Ba1 Cu1 Er1 Se3 (space group Cmcm) | r²SCAN (remark: 4f levels left out) | fixed-lattice el-ph contribution to dE_g/dT at room temperature: -0.23 meV/K | electron-phonon zero-point renormalization of the band gap (fixed lattice): -76 meV | electron-phonon renormalization of the band gap at room temperature (fixed lattice): -122 meV
wurtzite cadmium selenide (space group P6₃mc) | r²SCAN | fixed-lattice el-ph contribution to dE_g/dT at room temperature: -0.36 meV/K | electron-phonon zero-point renormalization of the band gap (fixed lattice): -50 meV | electron-phonon renormalization of the band gap at room temperature (fixed lattice): -138 meV
Mg1 O4 Zn3 (space group Cm) | r²SCAN | fixed-lattice el-ph contribution to dE_g/dT at room temperature: -0.42 meV/K | electron-phonon zero-point renormalization of the band gap (fixed lattice): -283 meV | electron-phonon renormalization of the band gap at room temperature (fixed lattice): -356 meV
diamond (carbon) | r²SCAN | dE_g/dT due to thermal expansion at room temperature: -0.01 meV/K | implicit (lattice dilation) part of the zero-point bandgap correction: -30 meV | thermal expansion contribution to the band gap renormalization at room temperature (including zero-point expansion): -31 meV
beryllium diphosphide (space group C2/c) | r²SCAN | fixed-lattice el-ph contribution to dE_g/dT at room temperature: -0.25 meV/K | electron-phonon zero-point renormalization of the band gap (fixed lattice): -99 meV | electron-phonon renormalization of the band gap at room temperature (fixed lattice): -137 meV
Sn3GeTe4 (space group R3m) | r²SCAN | fixed-lattice el-ph contribution to dE_g/dT at room temperature: -0.01 meV/K | electron-phonon zero-point renormalization of the band gap (fixed lattice): -9 meV | electron-phonon renormalization of the band gap at room temperature (fixed lattice): -11 meV
Ba2InTaO6 (space group Fm-3m) | r²SCAN | dE_g/dT due to thermal expansion at room temperature: -0.09 meV/K | implicit (lattice dilation) part of the zero-point bandgap correction: -20 meV | thermal expansion contribution to the band gap renormalization at room temperature (including zero-point expansion): -38 meV
Bi1 F4 Li1 (space group I4₁/a) | r²SCAN | temperature derivative of the energy gap at room temperature: -1.57 meV/K | zero-point renormalisation (ZPR) of Eg: -887 meV | total bandgap shift (zero-point + thermal) at room temperature: -1136 meV | temperature-induced bandgap shift from 0 K to 300 K: -249 meV | mean optical dielectric constant: 2.80
Ge1 Pt1 Se1 (space group Pca2₁) | r²SCAN | temperature derivative of the energy gap at room temperature: -0.34 meV/K | zero-point renormalisation (ZPR) of Eg: -51 meV | total bandgap shift (zero-point + thermal) at room temperature: -123 meV | temperature-induced bandgap shift from 0 K to 300 K: -72 meV | mean optical dielectric constant: 19.10
ε-indium(III) sulfide | r²SCAN | fixed-lattice el-ph contribution to dE_g/dT at room temperature: -0.34 meV/K | electron-phonon zero-point renormalization of the band gap (fixed lattice): -96 meV | electron-phonon renormalization of the band gap at room temperature (fixed lattice): -161 meV
anhydrite (CaSO4) (space group Cmcm) | r²SCAN | temperature derivative of the energy gap at room temperature: -1.52 meV/K | zero-point renormalisation (ZPR) of Eg: -801 meV | total bandgap shift (zero-point + thermal) at room temperature: -1065 meV | temperature-induced bandgap shift from 0 K to 300 K: -264 meV | mean optical dielectric constant: 2.60; vs observed: electronic permittivity 2.5 (anhydrite, polycrystal, at optical frequencies)
zinc-blende ZnTe | r²SCAN | fixed-lattice el-ph contribution to dE_g/dT at room temperature: -0.33 meV/K | electron-phonon zero-point renormalization of the band gap (fixed lattice): -37 meV | electron-phonon renormalization of the band gap at room temperature (fixed lattice): -116 meV
HZO (space group Cmmm) | r²SCAN | dE_g/dT due to thermal expansion at room temperature: -0.03 meV/K | implicit (lattice dilation) part of the zero-point bandgap correction: -18 meV | thermal expansion contribution to the band gap renormalization at room temperature (including zero-point expansion): -20 meV
β-barium orthotitanate | r²SCAN | fixed-lattice el-ph contribution to dE_g/dT at room temperature: -1.23 meV/K | electron-phonon zero-point renormalization of the band gap (fixed lattice): -504 meV | electron-phonon renormalization of the band gap at room temperature (fixed lattice): -732 meV
Al1 Ga1 Mg1 Se1 Te3 (space group P1) | r²SCAN | dE_g/dT due to thermal expansion at room temperature: 0.04 meV/K | implicit (lattice dilation) part of the zero-point bandgap correction: 8 meV | thermal expansion contribution to the band gap renormalization at room temperature (including zero-point expansion): 14 meV
ferroelectric LiTaO3 (space group R3c) | r²SCAN | dE_g/dT due to thermal expansion at room temperature: -0.11 meV/K | implicit (lattice dilation) part of the zero-point bandgap correction: -34 meV | thermal expansion contribution to the band gap renormalization at room temperature (including zero-point expansion): -50 meV